According to transition-state theory on PBE0-D3(BJ), the gas-phase reaction Sn(tBu)(NMe2)3 + NH3 → Sn(NH2)(NMe2)3 + isobutane (remark: not checked against measurements; the barrier from the reactants' complex may be much higher) has a log10 of the rate per molecule in s⁻¹ at a co-reactant partial pressure of 100 Pa and 200 °C of -17.8, a log10 of the rate per molecule in s⁻¹ at a co-reactant partial pressure of 100 Pa and 300 °C of -14.2 and a log10 of the rate per molecule in s⁻¹ at a co-reactant partial pressure of 100 Pa and 400 °C of -11.7. According to r2SCAN+rVV10, a loss peak (mostly the Si-H stretch of SiH bonded to three Si) in the infrared difference spectrum (after less before, reacting groups only, field normal to the surface, 20 cm-1 line width) of the step Si-H* + Si(nPr)(OMe)3 → Si-Si(nPr)(OMe)2* + MeOH on H-terminated Si(100)-(2×1) (one H per dimer atom) (1.2 nm² surface cell) (remark: not checked against measurements; this method's intensities are noisy on Si and Ge, and weak ones by twofold or more; the product may have lower forms) has a lost infrared intensity, normalised to one cell and quoted for a single line of matching height of 17 km/mol. At the r²SCAN level, Ir interstitial in carbon-doped oxide (SiCOH) with CH3:Si = 2:3 (for q = +2, averaged over cells with only the lowest-energy site of each counted) (remark: this method missed its lab check; the glass is a bond-switching model) shows a nearest-neighbor distance of Ir of 1.74 angstrom. According to r2SCAN+rVV10, the reaction Br(g) → Br(surface) on clean TiN(100) surface after uptake of 11.2 Br atoms/nm² (0.71 nm² supercell) (remark: not checked against measurements; a rebuilt layer, which a real surface needn't reach) has an average reaction energy from zero to this coverage of -2.77 eV. At the r2SCAN + Landauer transport level, Σ3 (112)[1-10] symmetric tilt grain boundary of CsCl-structured RuAl with substitutional S on Al sites (solute coverage of 1.15 nm⁻²) (remark: this method missed its lab check on pure metals' clean boundaries; may not be converged) shows an added area-specific resistance vs. the undoped boundary of 0.026 fΩ m², an area-normalized resistance of 0.681 fΩ m², a R̄ of 48.1 % and a Landauer G/A of 0.7061 ×10¹⁵ S/m². At the DFT-LDA level, wurtzite-type GaN with lutetium substituted on 16.7% of the cation sites ((0001) film, -2% biaxial strain, Ga40Lu8N48 SQS cell, homogeneous polarization switching via the h-BN-like structure) (remark: the same calculation in r2SCAN+rVV10 missed its lab check; real films switch at far lower fields) shows an intrinsic coercive field for forward switching, from the steepest slope of the energy path of 47.1 MV/cm and an ideal coercive field from the steepest point of the switching energy profile, backward of 46.0 MV/cm. According to LC-ωPBE-D3(BJ)/SMD//B3LYP-D4, the aqueous cleavage of the Si-Si bond of Si(SiH3)(PH2)(OH)-SiH3 (a cluster model of silicon with phosphorus) by water (associative mechanism, in pure water, 3 extra water molecules treated explicitly) (remark: this method missed its lab check; the change with temperature is unreliable) has a log10 of the reaction rate per bond in 1/s from the Eyring equation for pure water at 80 °C of -6.5 and a log10 of the reaction rate per bond in 1/s from the Eyring equation for pure water at 160 °C of -4.6. At the optB88-vdW//rev-vdW-DF2 level, CH3NCH adsorbed on the Si-terminated HfSi(210) surface (b < c < a) (remark: the same calculation in rev-vdW-DF2 missed its lab check) shows a formation energy referenced to gas-phase CH4, NH3 and H2 of 1.68 eV. According to r²SCAN, an O atom (bonded to 2 In and 2 Zn; to 3 In and 1 Zn without the defect; 2.13 Å from the defect) at an O vacancy (charge +2; the missing O was bonded to 2 In and 2 Zn; nearest metals Zn at 2.1 Å, In at 2.3 Å, In at 2.5 Å, Zn at 3.0 Å and Zn at 3.1 Å) in amorphous InZnO_x (In/Zn = 1/1) (remark: such values missed their lab check; a learned potential made the glass) has a ¹⁷O quadrupole coupling constant (C_Q) of -2.24 MHz and a η (EFG) of 0.86. According to ωB97M-V/SMD//B3LYP-D4, the intermediate in the aqueous cleavage of the Si-Si bond of SiH2(OH)-Si(SiH3)(GeH3)2 (a cluster model of SiGe) by OH⁻ (3 further explicit waters, etchant at 1 mol/L, direct path with no adduct; at this point: with the bond broken and a new group on the center) has an IAO-derived charge of the silicon center of 1.37 e and a net atomic charge of the leaving Si from IAO population analysis of -0.41 e. According to harmonic transition-state theory on optB88-vdW//rev-vdW-DF2, CCC(ads) → C2(ads) + C(ads) on Si-terminated NbSi2(10-12) (remark: the same calculation in rev-vdW-DF2 missed its lab check on barriers; the saddle has no imaginary mode on a rigid slab; the barrier may be too low, as DFT didn't follow the whole path) has a common logarithm of the rate constant of the back reaction in s⁻¹ per site, at 300 °C and unit coverages of 2.0. At the CCSD(T)//ωB97X-D3(BJ) level, the gas-phase dissociative ionization e⁻ + ZnEt(nPr) → ZnEt + nPr⁺ (rearranged) + 2 e⁻ (remark: not checked against measurements) shows a thermochemical reaction threshold ΔE(0 K) of 10.27 eV.